Computed values

## pyrope (Mg₃Al₂Si₃O₁₂), beryllium replacing aluminum
r2SCAN with HSE06 band edges results
remark: further charges may be stable
zero phonon line (electron capture at charge 0): 5.37 eV
relaxation energy (electron capture at charge 0): 1.67 eV
mean phonon energy (electron capture at charge 0): 74 meV
lower bound on the Huang Rhys factor (electron capture at charge 0): 22.5
classical barrier to nonradiative capture (electron capture at charge 0): 2.04 eV
emission peak if radiative (electron capture at charge 0): 3.70 eV